DFT results

According to r2SCAN, an O atom (bonded to 3 In; to 4 In without the defect; 3.54 Å from the defect) at interstitial H (charge +1; as a hydroxyl; nearest metals In at 2.8 Å, Zn at 2.9 Å, In at 3.0 Å, Zn at 3.0 Å and In at 3.1 Å) in a-InGaZnO4 at a low density of 5.24 g/cm³ (remark: such values missed their lab check; a learned potential made the glass; includes a lasting rearrangement of the glass) has a ¹⁷O quadrupole coupling C_Q (eQV_zz/h) of 4.49 MHz and an asymmetry ηQ of the quadrupole coupling tensor of 0.45.